NbRh3 (P63/mmc); r2SCAN + Boltzmann transport (remark: this method missed its lab check); electrical resistivity due to phonon scattering at 673 K, current along a 27.2 μΩ-cm; ρ_ph along the c axis at 673 K 24.9 μΩ-cm; phonon-limited electrical resistivity at 673 K, averaged over directions 26.4 μΩ-cm
amorphous Ta48Al12C40, melt-quenched; DFT (PBEsol) (remark: some light atoms bonded to each other; one sample is partly crystalline; a learned potential made the glass); d_min(Al–Al) 2.48 Å; minimum Al–C interatomic distance 1.94 Å; minimum Al–Ta interatomic distance 2.55 Å; d_min(C–C) 1.38 Å; minimum C–Ta interatomic distance 2.02 Å; d_min(Ta–Ta) 2.63 Å